Ni3MgLi2H9 [P-3m1], biaxial ε∥ = -3%, (0001) plane; DFT (PBEsol); density of states within about 0.4 eV of the Fermi level: 0.130 states/eV per atom; energy relative to the unstrained cell: 7.642 meV/atom; mean in-plane stress, positive in tension: -5.883 GPa
TaSe2 [P-6m2], +4.5% biaxial strain in the (0001) plane, other dimensions held; TASK; density of states within about 0.4 eV of the Fermi level: 0.659 states/eV per atom
Cu10Ag4PtNi [Pm], [001] axis strained uniaxially by +3%; rev-vdW-DF2; density of states within about 0.4 eV of the Fermi level: 0.401 states/eV per atom
Sn3SSe3Te2 [P3m1], P3m1 order with 25% unlike pairs; rev-vdW-DF2; density of states within about 0.4 eV of the Fermi level: 0.363 states/eV per atom
Cr3CP [Cmcm], ferromagnetic order; v2-sregTM; density of states within about 0.4 eV of the Fermi level: 0.868 states/eV per atom; spin polarisation near the Fermi level: 7.52 %; largest spin moment on one atom: 0.946 μB
Pt9MnZr2 [P4/mmm]; BEEF-vdW; density of states within about 0.4 eV of the Fermi level: 0.570 states/eV per atom; spin polarisation near the Fermi level: 13.94 %; largest spin moment on one atom: 4.030 μB
SnSi4C [P3m1]; DFT-LDA; density of states within about 0.4 eV of the Fermi level: 0.212 states/eV per atom
Bi2PtZnO8 [P2/m]; DFT (PBEsol) (remark: doubtful: the average over energy may be far from the value at the Fermi level itself, and can even change the other way); density of states within about 0.4 eV of the Fermi level: 0.280 states/eV per atom
GaAlB4 [Fddd]; DFT (PBEsol); density of states within about 0.4 eV of the Fermi level: 0.139 states/eV per atom; energy relative to the Immm order: 2.744 meV/atom
Al6VTa [Cmmm], biaxial ε∥ = -2%, (010) plane; r2SCAN meta-GGA; density of states within about 0.4 eV of the Fermi level: 0.191 states/eV per atom; mean in-plane stress, positive in tension: -7.805 GPa
ScZr3Cu4 [I4/mmm], I4/mmm order with 50% unlike pairs; DFT-LDA; density of states within about 0.4 eV of the Fermi level: 1.120 states/eV per atom
NpSi2 [C2/c]; DFT (PBEsol); density of states within about 0.4 eV of the Fermi level: 1.822 states/eV per atom